Computed values

Crystal, Symmetry, Case, Functional, net magnetic moment μ [μB/atom]
La6MnZnN2, No. 139, -2.4% biaxial strain in the (110) plane, HSE, 0.22